Calculated properties

Calculations on substitutional Hg on the Pd site in amorphous Pd78Cu6Si16 (averaged over sites) with r²SCAN (remark: not checked against measurements; a learned potential made the glass; only 2 sites gave a value; sites were chosen for an easy hop of the host's atom) yield a hopping barrier to a neighbouring vacant Pd site of 0.24 eV.
Calculations on substitutional Tl on the Pd site in amorphous Pd78Cu6Si16 (averaged over sites) with r²SCAN (remark: not checked against measurements; a learned potential made the glass; only 2 sites gave a value; sites were chosen for an easy hop of the host's atom) yield a hopping barrier to a neighbouring vacant Pd site of 0.27 eV.
Calculations on substitutional Rh on the Pd site in amorphous Pd80Si20 (averaged over sites) with r²SCAN (remark: not checked against measurements; a learned potential made the glass; some hops end in hardly any well; other atoms move most in some hops; some hops don't start from their lowest state; sites were chosen for an easy hop of the host's atom) yield a hopping barrier to a neighbouring vacant Pd site of 0.26 eV.
With RPBE on r2SCAN geometries, we obtain for substitutional Pt on the Pd site in amorphous Pd78Cu6Si16 (averaged over sites) (remark: not checked against measurements; a learned potential made the glass; some hops end in hardly any well; sites were chosen for an easy hop of the host's atom) a hopping barrier to a neighbouring vacant Pd site of 0.39 eV.